* N at the Mo(001)/TiN(001) coincidence interface, interfacial solute density of one atom per 0.79 nm², 8:9 surface cells in coincidence at 45°, TiN side strained by -0.7% and -0.7%: DFT (r2SCAN) (remark: this method missed its lab check; an idealized interface, with no sites tried inside the TiN) Δ(2γ_int) per solute atom in the Rice-Wang model, solute on the Mo fracture surface (negative = embrittling) -1.06 eV, areal change in interface separation energy caused by the solute, solute left on the Mo surface -0.21 J/m2
* interstitial C at the coincidence interface of B20 CoSi(001) with N-terminated TiN(111), interfacial solute density of one atom per 1.15 nm², 6:15 surface cells in coincidence at 0°, TiN side strained by 1.5% and -2.4%: RPBE (remark: the same calculation in r2SCAN missed its lab check; an idealized interface, with no sites tried inside the TiN; the host has moments that may be an artifact; the interface was relaxed in a higher electronic state) effect of solute on work of separation, per solute atom, Rice-Wang (positive = cohesion-enhancing, negative = embrittling), TiN-side fracture surface carrying the solute -0.10 eV
* Al at the coincidence interface of Cu(111) with bcc Ta(110), one solute atom per 0.78 nm², matched at 14:10 surface cells, rotated by 10.2°, Ta strained by 3.1% and -2.7%: DFT (r2SCAN) (remark: this method missed its lab check; an idealized interface, with no sites tried inside the Ta; the conductor would break within itself first) Δ(2γ_int) per solute atom in the Rice-Wang model, solute on the Ta fracture surface (negative = embrittling) 0.79 eV, areal change in interface separation energy caused by the solute, solute left on the Ta surface 0.16 J/m2
* Cl at the Cu(111)/TiN(111) coincidence interface with N-terminated TiN, interfacial solute density of one atom per 0.66 nm², 4:3 surface cells in coincidence at 30°, TiN side strained by -2.4% and -2.4%: DFT (r2SCAN) (remark: this method missed its lab check; an idealized interface, with no sites tried inside the TiN) Δ(2γ_int) per solute atom in the Rice-Wang model, solute on the Cu fracture surface (negative = embrittling) -3.37 eV, areal change in interface separation energy caused by the solute, solute left on the Cu surface -0.81 J/m2